Simulation summary

| Formula | Space group | Case | Method | Remark | Effective mass of electrons [m_e] |
|---|---|---|---|---|---|
| Pb4SSeTe2 | Pmm2 | +0.8% equibiaxial strain in (010) | mBJ+SOC | doubtful | 0.09 |
| AlGa$_{2}$In$_{3}$Se$_{6}$ | - | 2D form, in-plane ε$_{xx}$ = ε$_{yy}$ = +1.2% | PW91 | - | 0.18 |
| KSbF$_{6}$ (potassium hexafluoroantimonate(V)) | P4$_{2}$/mcm, tetragonal | 5 GPa | DFT (PBEsol) | - | 0.88 |
| Br$_{2}$H$_{2}$K$_{2}$Sr | P4/mmm, tetragonal | cell parameters taken from K$_{2}$CaH$_{2}$Br$_{2}$ | PBE+D3(BJ) | - | 0.73 |